DFT results

We ran r2SCAN+rVV10 on tetragonal Mo3B2(100) deposited on cubic CaO(100) (remark: this method failed a lab check: work of separation) and found that its work of separation is 1.42 J/m².

When an orthorhombic Rh2O3(100)/rhombohedral Ga2O3(01-12) junction is calculated with r2SCAN+rVV10 with HSE06 band edges, the valence offset (film less substrate) is 1.64 eV and the conduction offset (film less substrate) is -0.433 eV.

We ran r2SCAN+rVV10 with HSE06 band edges on a hexagonal BeO(0001)A/orthorhombic Si2N2O(100) junction, coincidence cell 4 and found that its valence offset (film less substrate) is -3.84 eV and its conduction offset (film less substrate) is -0.894 eV.

When cubic VN(100) deposited on orthorhombic CrB(111), coincidence cell 3 is calculated with r2SCAN+rVV10, the work of separation is 2.18 J/m², the shortest distance across is 2.00 Å and the contact potential is -1.32 eV.

When intermetallic Sc2Hf4Al3 (space group P63/mcm) is calculated with PBEsol, the density is 8.31 g/cm³, the energy above competing phases is 81 meV/atom and the states at Fermi level is 1.37 per eV per atom.

When TiAl (γ, P4/mmm) is measured, the shear modulus is 70.1 GPa and the Young's modulus is 175 GPa. We ran r2SCAN on γ-TiAl (space group P4/mmm) and found that its shear modulus is 76 GPa and its Young's modulus is 187 GPa.

When Fm-3m Al(100) on R-3m AgScO2(01-12) is calculated with r2SCAN+rVV10 with HSE06 band edges (remark: this method failed a lab check: a barrier's change between two metals on one substrate), the electron barrier is 0.714 eV and the hole barrier is 2.81 eV.

We ran G0W0@r2SCAN (with r2SCAN's spin-orbit coupling added) on CsRb2LuNb2O8 (space group P-3m1) and found that its calculated least direct gap by G0W0 with spin-orbit coupling is 6.94 eV and its calculated excess of the least direct gap over the band gap by G0W0 with spin-orbit coupling is 0.08 eV.

When tetragonal Mo5Ge3(110) deposited on rhombohedral GaF3(10-14) is calculated with r2SCAN+rVV10, the shortest distance across is 2.11 Å and the interface dipole is -2.43 eV.

We ran r2SCAN+rVV10 on R-3 ScCl3(0001) on P-3m1 MgBr2(0001) and found that its work of separation is 0.177 J/m², its shortest distance across is 3.74 Å and its interface dipole is -0.0575 eV.

We ran r2SCAN+rVV10 on Pm-3m KMgF3(110) on Fd-3m CoAl2O4(110), fit 2 and found that its work of separation is 2.12 J/m², its shortest distance across is 1.92 Å and its interface dipole is -1.40 eV.

When a zinc-blende BeTe(110)/monoclinic Nb2O5(100) junction is calculated with r2SCAN+rVV10 with HSE06 band edges, the valence offset (film less substrate) is 3.88 eV and the conduction offset (film less substrate) is 2.15 eV.